First-principles data

r²SCAN+rVV10 gives a random mixed crystal of La0.767Pb0.233Te [#225] (remark: The cell didn't keep the structure that is given, since its atoms moved up to 1.5 Å from their sites, so its values are those of a distorted form) a mixing energy of 2.4 meV/atom, an interaction parameter of 0.027 eV per shared site, a density of 6.72 g/cm³ and a volume above Vegard's law of 3.1 %.
HSE06 gives a (102) slab of BaLa2ZnS5 [#140] (La-terminated, with S beneath, from the bulk band edges) an ionization potential of 5.43 eV.
r²SCAN with HSE06 band edges predicts that N on the S site (N_S) in sodalite-type Mg4P6N12S (in the growth that favours it most) has a formation energy with Fermi level in mid gap of 0.63 eV.
HSE06 predicts that a substitutional Al dopant paired with a substitutional Ge dopant (Al_Si–Ge_Si) in Si (silicon) has a binding energy (positive if they attract) (Al_Si(-1) + Ge_Si(0) → Al_Si–Ge_Si(-1)) of 0.05 eV.
r²SCAN with HSE06 band edges predicts that Zr on La's site in LaCuOS [P4/nmm] has a zero phonon line (hole capture at charge 0) of 1.60 eV, a relaxation energy (hole capture at charge 0) of 0.43 eV, a mean phonon energy (hole capture at charge 0) of 30 meV, a lower bound on the Huang Rhys factor (hole capture at charge 0) of 14.2, a classical barrier to nonradiative capture (hole capture at charge 0) of 0.81 eV and an emission peak if radiative (hole capture at charge 0) of 1.18 eV.
r2SCAN predicts that the (010) surface of La3Pd4Si4 [Immm] (ending in La3Pd4Si4 over La3Pd4Si4) has a tensile surface stress averaged over directions of 1.0 N/m.
r²SCAN with HSE06 band edges gives Sn replacing Bi (Sn_Bi) in Bi5O7(NO3) (pentabismuth heptaoxide nitrate) [#14] (site 4e at 0.3 0.56 0.41) a transition level above valence band (+1/-1) of 1.91 eV and a transition level below conduction band (+1/-1) of 2.00 eV.
r²SCAN+rVV10 with HSE06 band edges gives In on the Sb site (In_Sb) in wurtzite indium(III) antimonide [#186] a unpaired electrons (charge 0) of 0.00, a unpaired electrons (charge -1) of 1 and a unpaired electrons (charge -2) of 0.00.
r²SCAN+U gives a neutral Ba vacancy in A-site-ordered perovskite BaLaCo2O6 [P4/mmm] (Ba-rich) a unrelaxed formation energy of 9.43 eV and a change of net moment of 0.0 μB.
r²SCAN+rVV10 with HSE06 band edges gives In on Cd's site in HgCdS2 [Pna21] (in the growth that favours it most) a formation energy with Fermi level in mid gap of -0.40 eV.
r2SCAN gives a (101) slab of chalcopyrite zinc germanium arsenide (terminated by half a layer of As, with Zn, As and Ge beneath) a calculated gap at face of 0.60 eV.
r2SCAN gives Sr at infinite dilution in cubic Laves phase TaCo2 (remark: it replaces Ta; with a chemical potential of -0.41 eV for the replaced atom) a heat of solution from its element of 3.33 eV.
HSE06 predicts that vanadium replacing Zr in BaZrN2 [#129] (remark: further charges may be stable) has a transition level above valence band (+1/0) of 1.21 eV and a transition level below conduction band (+1/0) of 0.86 eV.
r²SCAN with HSE06 band edges predicts that Be replacing B (Be_B) in Cs3B6H12Se4Br [#186] (site 6c at 0.44 0.56 0.67) (remark: further charges may be stable) has a transition level above valence band (+1/-1) of 2.15 eV and a transition level below conduction band (+1/-1) of 3.47 eV.
r2SCAN predicts that a (111) slab of Ca6InO8 [#225] (terminated by 3 O, with Ca3In beneath) has a work function of 6.62 eV.
r²SCAN with HSE06 band edges gives Na vacancy in NaZnPO4 [P21/c] (remark: further charges may be stable) a unpaired electrons (charge 0) of 1 and a unpaired electrons (charge -1) of 0.00.
r²SCAN with HSE06 band edges gives Mg replacing In (Mg_In) in In6MoO12 [#148] (in the growth that favours it most) a formation energy with Fermi level in mid gap of 1.22 eV.
r2SCAN predicts that Al at infinite dilution in D019 Mn3Ge (remark: it replaces Ge; with a chemical potential of -0.48 eV for the replaced atom) has a heat of solution from its element of -0.68 eV.
HSE06 predicts that the (010) surface of Ca2MgCrN4 [Pmn21] (ending in Ca2N2 over MgCr, from the bulk band edges) has an ionization potential of 3.67 eV.
r²SCAN with HSE06 band edges predicts that Sn replacing Bi (Sn_Bi) in Bi2W2O9 [#60] has a transition level above valence band (+1/-1) of 2.33 eV and a transition level below conduction band (+1/-1) of 1.23 eV.
HSE06 gives a (10-14) slab of NaN3 (sodium azide) [#166] (N-terminated, with NaN beneath, from the bulk band edges) an electron affinity of 1.01 eV.
r²SCAN+rVV10 with HSE06 band edges gives Bi on In's site in BiInS3 [P21/m] (in the growth that favours it most) (remark: further charges may be stable) a formation energy with Fermi level at valence band top (charge +2) of 0.25 eV and a formation energy with Fermi level at valence band top (charge 0) of 0.19 eV.
r²SCAN+rVV10 gives Co2PtTe6 [#162] a layer strain when freed of -4.5 %, a layer spacing in the crystal of 5.40 Å and a shortest contact between layers of 3.44 Å.
r2SCAN predicts that the (110) surface of Ca5Pd2Au [I4/mcm] (ending in half a plane of Pd over Ca4Pd2) has a work function of 3.09 eV.